According to PBEsol+DMFT, trigonal TiHf₄S₆Se₄ (P3m1) (under uniaxial strain of -1% in the [11̄00] direction) has a largest lasting magnetic moment of any d shell in the paramagnetic regime of 0.000 μB and a largest equal-time local magnetic moment of any d shell of 1.434 μB. According to PBEsol+DMFT, orthorhombic FeAs₂O (Pmc2₁) (-3.6% uniaxial deformation along [100], cell otherwise fixed) has a largest lasting magnetic moment of any d shell in the paramagnetic regime of 3.744 μB and a largest equal-time local magnetic moment of any d shell of 3.789 μB. According to PBEsol+DMFT, β-MoGe₂ (under uniaxial strain of -1.6% in the [001] direction) has a largest lasting magnetic moment of any d shell in the paramagnetic regime of 0.000 μB, a largest equal-time local magnetic moment of any d shell of 1.707 μB and a quasiparticle mass enhancement of 1.069. At the PBEsol+DMFT level, TiSi2O6 (C2) shows a largest lasting magnetic moment of any d shell in the paramagnetic regime of 0.000 μB and a largest equal-time local magnetic moment of any d shell of 1.193 μB. According to PBEsol+DMFT, orthorhombic FeS₂ has a largest lasting magnetic moment of any d shell in the paramagnetic regime of 0.000 μB and a largest equal-time local magnetic moment of any d shell of 1.414 μB. According to PBEsol+DMFT, Mn2P (I4/mcm) (+1.2% shear strain between [001] and [110]) has a largest lasting magnetic moment of any d shell in the paramagnetic regime of 0.741 μB, a largest equal-time local magnetic moment of any d shell of 2.077 μB and a quasiparticle mass enhancement of 1.862. At the PBEsol+DMFT level, tetragonal GaRu₂W (P4/mmm) shows a largest lasting magnetic moment of any d shell in the paramagnetic regime of 0.065 μB, a largest equal-time local magnetic moment of any d shell of 1.488 μB and a quasiparticle mass enhancement of 1.086. At the PBEsol+DMFT level, cubic MnBa₂TeO₆ (Fm3̄m) (remark: not the ground state) shows a largest lasting magnetic moment of any d shell in the paramagnetic regime of 4.805 μB and a largest equal-time local magnetic moment of any d shell of 4.825 μB. At the PBEsol+DMFT level, 1T-TiSe₂ (shear strain of +3% between the [11̄00] and [0001] directions) shows a largest lasting magnetic moment of any d shell in the paramagnetic regime of 0.035 μB, a largest equal-time local magnetic moment of any d shell of 1.470 μB and a quasiparticle mass enhancement of 1.097. At the PBEsol+DMFT level, CuAgTe4O10 (P-1) shows a largest lasting magnetic moment of any d shell in the paramagnetic regime of 0.835 μB and a largest equal-time local magnetic moment of any d shell of 0.942 μB. According to PBEsol+DMFT, tetragonal Ni₃Ca₂P₄ (P4̄m2) has a largest lasting magnetic moment of any d shell in the paramagnetic regime of 0.068 μB, a largest equal-time local magnetic moment of any d shell of 0.983 μB and a quasiparticle mass enhancement of 1.199. According to PBEsol+DMFT, tetragonal GaCo₂Y₃ (P4/mmm) (-2.25% (001) biaxial strain) has a largest lasting magnetic moment of any d shell in the paramagnetic regime of 0.544 μB, a largest equal-time local magnetic moment of any d shell of 1.511 μB and a quasiparticle mass enhancement of 2.027.